Tl2TcCl6 (Fm-3m, cubic) by r2SCAN -> magnetic moment per atom 0.00 μ_B/atom
NiS2 (nickel disulfide) (Pnnm, orthorhombic) by r2SCAN -> magnetic moment per atom 0.00 μ_B/atom
ThZr2SbO4 (P4/mmm, tetragonal) by r2SCAN -> magnetic moment per atom 0.00 μ_B/atom
Zn3NiO4 (Pm-3m, cubic) by PBE -> magnetic moment per atom 0.00 μ_B/atom
RbNa2AuO2 (Pnnm, orthorhombic) by PBE -> magnetic moment per atom 0.00 μ_B/atom
Cd2SnSe4 (P1) by r2SCAN+rVV10 -> magnetic moment per atom 0.00 μ_B/atom
VTcBr2Cl4 (C2) by r2SCAN+rVV10 -> magnetic moment per atom 0.00 μ_B/atom
Sr2InTaO6 (P21/m, monoclinic) by r2SCAN -> magnetic moment per atom 0.00 μ_B/atom
Li2NiTiO4 (I-4m2) by r2SCAN+U -> magnetic moment per atom 0.00 μ_B/atom
Fe(OH)3 (R-3) by r2SCAN+rVV10 -> magnetic moment per atom 0.00 μ_B/atom
NiFe2VO6 (R32, rhombohedral) by r2SCAN -> magnetic moment per atom 0.00 μ_B/atom
YNi2Br6 (P-31m, trigonal) by r2SCAN+rVV10 (remark: the magnetic order is undecided) -> magnetic moment per atom 0.33 μ_B/atom
BiAs2Te3I3 (C2/m, monoclinic) by r2SCAN+rVV10 -> magnetic moment per atom 0.00 μ_B/atom
WTe2Cl6 (P-1, triclinic) by r2SCAN+U+rVV10 (remark: the magnetic order is undecided) -> magnetic moment per atom 0.00 μ_B/atom
Mg3Au (P63/mmc, hexagonal) by PBEsol -> magnetic moment per atom 0.00 μ_B/atom
BaCdTl (P-62m, hexagonal) by r2SCAN -> magnetic moment per atom 0.00 μ_B/atom
TiCCl5F3 (P-1, triclinic) by r2SCAN+rVV10 -> magnetic moment per atom 0.00 μ_B/atom
NdCu2Zn2Ga4 (P4/mmm) by r2SCAN (remark: 4f moments left out) -> magnetic moment per atom 0.00 μ_B/atom
MgGa2Te2Cl2 (P3m1, trigonal) by r2SCAN+rVV10 -> magnetic moment per atom 0.00 μ_B/atom
Tl5Se2I (I4/mcm) by HSE06+D3 -> magnetic moment per atom 0.00 μ_B/atom
NiNb3S6 (P6322, hexagonal) by r2SCAN -> magnetic moment per atom 0.00 μ_B/atom
NaLaMgH6 (P3, trigonal) by r2SCAN -> magnetic moment per atom 0.00 μ_B/atom
Cs3Sb (cesium antimonide) (P63/mmc, hexagonal) by r2SCAN+rVV10 -> magnetic moment per atom 0.00 μ_B/atom
Mn2Cr4Te7Se (R3m, rhombohedral) by r2SCAN -> magnetic moment per atom 1.57 μ_B/atom
NaMnSi2O6 (C2/c, monoclinic) by PBE -> magnetic moment per atom 0.00 μ_B/atom
NbVCN (R3m, rhombohedral) by r2SCAN -> magnetic moment per atom 0.00 μ_B/atom
AgBeAsO4 (R-3m, rhombohedral) by r2SCAN+rVV10 -> magnetic moment per atom 0.00 μ_B/atom
BiCuI4 (Imma, orthorhombic) by HSE06 -> magnetic moment per atom 0.00 μ_B/atom
MgH2SO4F2 (P21/c, monoclinic) by r2SCAN+rVV10 -> magnetic moment per atom 0.00 μ_B/atom
Rb3TlO3 (C2/m) by r2SCAN+rVV10 -> magnetic moment per atom 0.00 μ_B/atom
CsLuI4 (P2/c) by HSEsol -> magnetic moment per atom 0.00 μ_B/atom
Cs2SbI6 (Fm-3m, cubic) by r2SCAN -> magnetic moment per atom 0.00 μ_B/atom